{"formula": "F-43m NiMnSb(110) on I-42d CdSnAs2(110)", "xc": "r2SCAN+rVV10 with HSE06 band edges", "remark": "this method failed a lab check: a barrier's change between two metals on one substrate", "electron barrier [eV]": -0.36, "hole barrier [eV]": 0.56}
{"formula": "Pm-3m SrTiO3(100) on Fd-3m Si(100)", "xc": "HSE06", "remark": "this method missed its lab check", "valence offset (film less substrate) [eV]": -3.27, "experiment": "the interface of Si with SrTiO3: valence band offset 2.65 eV (Si's edge is the higher, film, depends on oxygen content, XPS)"}
{"formula": "a-P0.9Y0.1O2.4 on GaN", "xc": "dielectric-dependent PBE0", "remark": "a learned potential made the glass", "calculated insulator gap [eV]": 9.040}
{"formula": "cubic SnTe(100) covered by orthorhombic Sr2Si(100)", "xc": "r2SCAN+rVV10", "work of separation [J/m²]": 0.97, "shortest distance across [Å]": 2.66, "interface dipole [eV]": -1.59}
{"formula": "orthorhombic Y3Ge5(010) covered by MAX-phase Ti2AlN(10-10)", "xc": "r2SCAN+rVV10", "work of separation [J/m²]": 1.51, "shortest distance across [Å]": 2.45, "contact potential [eV]": 0.05}
{"formula": "vertical MoSeTe/W0.5Mo0.5Se2 heterostructure of monolayers", "xc": "r2SCAN+rVV10", "binding energy [meV/Å²]": 17.50, "spacing [Å]": 3.739, "interface dipole [eV]": -0.083}
{"formula": "vertical MoTe2/SnSe heterostructure of monolayers", "xc": "r2SCAN+rVV10", "binding energy [meV/Å²]": 21.25, "spacing [Å]": 3.497, "interface dipole [eV]": -0.008}
{"formula": "rhombohedral NaHF2(01-12)/cubic Lu2O3(100) stack", "xc": "r2SCAN+rVV10 with HSE06 band edges", "valence offset (film less substrate) [eV]": -4.11, "conduction offset (film less substrate) [eV]": -0.41}
{"formula": "Co(0001)/Ti-terminated orthorhombic perovskite-type CaTiO3(010) stack", "xc": "r2SCAN+rVV10", "remark": "this method failed a lab check: a work of adhesion's change between two substrates", "work of separation [J/m²]": 1.59, "work of adhesion (at most twice the metal's surface energy) [J/m²]": 1.59, "contact angle [degrees]": 112}
{"formula": "amorphous Hf0.8Y0.2O1.38N0.35 on GaN", "xc": "r2SCAN", "remark": "a learned potential made the glass", "insulator density [g/cm³]": 8.505, "insulator's optical permittivity": 4.667}
{"formula": "orthorhombic MoO3(100)/TiO2(110) (P42/mnm) stack", "xc": "r2SCAN+rVV10 with HSE06 band edges", "valence offset (film less substrate) [eV]": -1.45, "conduction offset (film less substrate) [eV]": -1.62}
{"formula": "trigonal CaZn2P2(0001)/cubic Si(111) stack", "xc": "r2SCAN+rVV10 with HSE06 band edges", "valence offset (film less substrate) [eV]": 0.02, "conduction offset (film less substrate) [eV]": 0.40}
{"formula": "interface between crystalline Ti3ZrC4 and a-Al2O3, with 4.5 O/nm² at the interface", "xc": "r2SCAN", "remark": "a learned potential made the glass", "work function of the parted electrode [eV]": 4.556}
{"formula": "half-Heusler TaRuSb(110) covered by orthorhombic Sc2Se3(001)", "xc": "r2SCAN+rVV10", "work of separation [J/m²]": 1.11, "shortest distance across [Å]": 2.58, "interface dipole [eV]": 0.17}
{"formula": "I4/m Nb5Se4(110) on R-3m BaSiF6(10-10)", "xc": "r2SCAN+rVV10", "shortest distance across [Å]": 2.35, "interface dipole [eV]": 0.46}
{"formula": "P42/mnm FeGa3(101) on P42/mnm TiO2(100)", "xc": "r2SCAN+rVV10", "work of separation [J/m²]": 1.08, "shortest distance across [Å]": 1.91, "interface dipole [eV]": -1.14}
{"formula": "TiGe2/Ge(001)", "xc": "r2SCAN", "interface energy [J/m²]": 1.20}
{"formula": "Cu(001) on Zr-ended SrZrO3(010) (orthorhombic perovskite structure)", "xc": "r2SCAN+rVV10 with HSE06 band edges", "electron barrier [eV]": 1.81}
{"formula": "C54-TiSi2(010)/Si(001) interface with Pt substituted for Ti", "case": "1.35×10¹⁴ atoms/cm²", "xc": "r2SCAN", "remark": "another sort of site lies lower; the contact is strongly strained; an idealized interface; this method failed its lab check", "segregation energy (from the interior of C54-TiSi2) [eV]": -0.97}
{"formula": "interface between crystalline NbTa and a-ZrO2, with 2 O/nm² at the interface", "xc": "r2SCAN", "remark": "a learned potential made the glass; this method failed its lab check", "effective work function [eV]": 3.678}
{"formula": "TaCr2/ZnTe(001)", "xc": "r2SCAN with HSE06 band edges", "remark": "this method failed its lab check", "electron barrier [eV]": 1.33, "hole barrier [eV]": 0.63}
{"formula": "film of orthorhombic PtSi(100) on β-SiB3(110)", "xc": "r2SCAN+rVV10 with HSE06 band edges", "remark": "this method failed a lab check: a barrier's change between two metals on one substrate", "electron barrier [eV]": 0.95, "hole barrier [eV]": 1.24}
{"formula": "K/H-terminated diamond(111)", "xc": "r2SCAN with HSE06 band edges", "remark": "this method failed its lab check", "electron barrier [eV]": 3.15, "hole barrier [eV]": 2.15}
{"formula": "AuCu/AlGaN2(10-10)", "xc": "r2SCAN with HSE06 band edges", "remark": "this method failed its lab check", "electron barrier [eV]": 2.14, "hole barrier [eV]": 2.05}